KSe [P-62m], neutral K vacancy (site 1 of 2), 36-atom cell / DFT-PBEsol (remark: doubtful) / M_tot per cell 0.456 μ_B / largest local spin magnetic moment μ_spin 0.035 μ_B
TaCo2 [Fd-3m], Sc substituting for Ta, 1 in 8 / DFT-PBEsol (remark: doubtful) / M_tot per cell 5.719 μ_B
Cs2HgSnTe4 [I-42m], Au substituting for Hg, 1 in 4 / DFT-PBEsol (remark: doubtful: the moment doesn't fit the electron count, so bands are partly filled on this k-mesh) / M_tot per cell 0.516 μ_B / largest local spin magnetic moment μ_spin 0.090 μ_B
Hf3N2O3 [Cmc21], V(N)^0 (3-fold site), 32-atom simulation cell / DFT-PBEsol (remark: doubtful) / M_tot per cell 0.500 μ_B / largest local spin magnetic moment μ_spin 0.039 μ_B
SrCu2O2 [I41/amd], N(O), x_N = 25% / DFT (r2SCAN) / M_tot per cell 1 μ_B / largest local spin magnetic moment μ_spin 0.308 μ_B
Li2CaPbCl6 [R3], Ca(Li)^0 (site 2 of 2), 30-atom simulation cell / DFT (r2SCAN) / M_tot per cell 1 μ_B / largest local spin magnetic moment μ_spin 0.349 μ_B
HNiOF [R3m], V(H)^0, 28-atom simulation cell / LDA+U / M_tot per cell 15 μ_B / largest local spin magnetic moment μ_spin 1.829 μ_B
SrGa2Se2Te2 [Cccm], Sb(Se), on 1 of 8 sublattice sites / r²SCAN+rVV10 / M_tot per cell 1 μ_B / largest local spin magnetic moment μ_spin 0.316 μ_B
In2Ga3Al2N7 [Cm], C(N) (next to 3 Al and 1 Ga), on 1 of 21 sublattice sites / r²SCAN+D3(BJ)-ATM / M_tot per cell 1 μ_B / largest local spin magnetic moment μ_spin 0.445 μ_B
WMo2S3Se3 [P3m1], V(Mo)^0 (next to 3 S and 3 Se), 36-atom simulation cell / r²SCAN+D3(BJ)-ATM (remark: doubtful: the moment doesn't fit the electron count, so bands are partly filled on this k-mesh) / M_tot per cell 1.875 μ_B / largest local spin magnetic moment μ_spin 0.249 μ_B
CsRbAg2ZrTe4 [P2], Bi(Te) (site 1 of 2), on 1 of 16 sublattice sites / mTASK / M_tot per cell 0.990 μ_B / largest local spin magnetic moment μ_spin 0.364 μ_B
β-platinum dioxide, V(Pt)^0, 24-atom simulation cell / DFT (LDA) (remark: doubtful: the moment doesn't fit the electron count, so bands are partly filled on this k-mesh) / M_tot per cell 2.401 μ_B / largest local spin magnetic moment μ_spin 0.249 μ_B
LiCa4B3N6 [Im-3m], Ge(B), on 1 of 6 sublattice sites / r²SCAN+rVV10 / M_tot per cell 1 μ_B / largest local spin magnetic moment μ_spin 0.210 μ_B
Na2AgPO4 [I-42m], V(P)^0, 32-atom simulation cell / vdW-DF-cx / M_tot per cell 1 μ_B / largest local spin magnetic moment μ_spin 0.263 μ_B
CdZnSnSe4 [I-4], Sb substituting for Sn, 1 in 5 / DFT-PBEsol (remark: doubtful: the moment doesn't fit the electron count, so bands are partly filled on this k-mesh) / M_tot per cell 0.750 μ_B / largest local spin magnetic moment μ_spin 0.094 μ_B
InAl2B3N6 [Cm], V(Al)^0 (4-fold site), 36-atom simulation cell / WC (remark: doubtful: the moment doesn't fit the electron count, so bands are partly filled on this k-mesh) / M_tot per cell 1.974 μ_B / largest local spin magnetic moment μ_spin 0.202 μ_B
MgZn3S2Te2 [P3m1], V(Mg)^0 (next to 1 S and 3 Te), 48-atom simulation cell / DFT-PBEsol (remark: doubtful) / M_tot per cell 0.222 μ_B / largest local spin magnetic moment μ_spin 0.040 μ_B
MnPt14Pd [P4/mmm], V(Pt)^0 (site 4 of 5), 32-atom simulation cell / r²SCAN+rVV10 (remark: doubtful) / M_tot per cell 9.667 μ_B
NpOI [P4/nmm], Te(I), on 1 of 8 sublattice sites / HISS / M_tot per cell 31 μ_B / largest local spin magnetic moment μ_spin 3.445 μ_B
CaTlI3, Hg(Tl) in a sheet, on 1 of 6 sublattice sites / r²SCAN+rVV10 / M_tot per cell 1 μ_B / largest local spin magnetic moment μ_spin 0.373 μ_B
NaIn2BiI6 [R3], V(In)^0 (site 1 of 2), 30-atom simulation cell / DFT (LDA) / M_tot per cell 1 μ_B / largest local spin magnetic moment μ_spin 0.369 μ_B
CsK4CuO2Se [P4/mmm], N(O), on 1 of 8 sublattice sites / DFT (r2SCAN) / M_tot per cell 1 μ_B / largest local spin magnetic moment μ_spin 0.477 μ_B
orthorhombic copper germanate, P(O) (3-fold site), on 1 of 24 sublattice sites / r²SCAN+D3(BJ)-ATM (remark: not the ground state; doubtful: the moment doesn't fit the electron count, so bands are partly filled on this k-mesh) / M_tot per cell 6.746 μ_B / largest local spin magnetic moment μ_spin 0.718 μ_B
beta-lutetium pyrosilicate, Nb(Si), on 1 of 6 sublattice sites / DFT-PBEsol / M_tot per cell 1 μ_B
LiSrCuF6 [P312], O(F), on 1 of 18 sublattice sites / r²SCAN+rVV10 / M_tot per cell 7 μ_B / largest local spin magnetic moment μ_spin 1.240 μ_B
In5Ga3P4As4 [Cm], Ru(Ga) (site 2 of 3), on 1 of 6 sublattice sites / DFT-PBEsol (remark: doubtful: the moment doesn't fit the electron count, so bands are partly filled on this k-mesh) / M_tot per cell 0.555 μ_B / largest local spin magnetic moment μ_spin 0.204 μ_B
M-yttrium niobate, Pd(Nb), on 1 of 8 sublattice sites / vdW-DF-C09 / M_tot per cell 1 μ_B / largest local spin magnetic moment μ_spin 0.301 μ_B
SrLa2HfO6 [R3], P(O) (next to 1 Hf, 2 La and 1 Sr), on 1 of 18 sublattice sites / DFT (r2SCAN) / M_tot per cell 1 μ_B / largest local spin magnetic moment μ_spin 0.582 μ_B
rutile titanium dioxide, Co(Ti), on 1 of 16 sublattice sites / DFT-PBEsol / M_tot per cell 1 μ_B / largest local spin magnetic moment μ_spin 0.685 μ_B
tetragonal strontium titanate, Sr(Ti)^0, 40-atom simulation cell / PBEsol+U / M_tot per cell 2 μ_B / largest local spin magnetic moment μ_spin 0.407 μ_B
MgZn2SSe2 [I-4m2], Sb(Se), on 1 of 10 sublattice sites / DFT-PBEsol / M_tot per cell 1 μ_B / largest local spin magnetic moment μ_spin 0.261 μ_B
beta-CuCNS [R3m], Hf substituting for Cu, 1 in 8 / WC / M_tot per cell 3 μ_B / largest local spin magnetic moment μ_spin 1.397 μ_B